Calculated properties

| formula | space group | case | theory | remark | result |
|---|---|---|---|---|---|
| LuInSc2Tl4Se8 | C2/m | at 2 GPa | SevenNet-l3i5 (machine-learned potential) | - | V/N 26.3 Å³ per atom |
| Ti2SiN | R-3m | - | r2SCAN | - | heat of formation -1.20 eV per atom |
| Li2ScInS4 | P2221 | - | optPBE-vdW | - | m_e* 0.55 m0 |
| Ba4CdO5 | I4/m | on the lattice of Ba4SrO5 | HSE06 | - | calculated E_g^dir 3.268 eV |
| BaPt3Cu2 | P6/mmm | -2.4% uniaxial strain along [0001] | r2SCAN | - | a 5.562 angstrom; unit-cell edge length c 4.006 angstrom; ρ 13.15 g/cm³; mean nearest-neighbour (NN) spacing 2.674 angstrom; shortest Ba nearest-neighbour distance 3.211 angstrom; distance from Ba to its farthest first-shell neighbor 3.427 angstrom |
| TiNiCo2 | P4/mmm | at 7.5 GPa | PBEsol | - | V/N 10.8 Å³ per atom |
| Nb3Mo2Cu2 | R3m | at 3 GPa | PBEsol | - | calculated band gap E_g 0.00 eV |
| C5H10F6N2O4Se2 | P21/c | - | rVV10 | - | heat of formation -0.57 eV per atom |
| HfTi2Te6 | P-31m | -2.4% biaxial strain in the (0001) plane | rev-vdW-DF2 | - | V/N 26.8 Å³ per atom |
| ordered TaSe0.75S1.25 | Cm | Cm order with 50% unlike pairs | HSE06+D3(BJ) | doubtful: it includes the strain energy of another functional's geometry | E_rel (reference: Cm ordering, 58% unlike pairs) 1.940 meV atom⁻¹ |
| Ru5Co2 | C2/m | spins 120° spiral | AM05 | - | average DOS within approximately ±0.4 eV of the Fermi level 1.383 states/eV per atom; largest local spin magnetic moment μ_spin 0.786 μ_B; ΔE with respect to the parallel-spin start 101.1 meV per Co atom |
| Zr2Pt2GaBi | I-42d | - | HSE06 | - | heat of formation -1.08 eV per atom |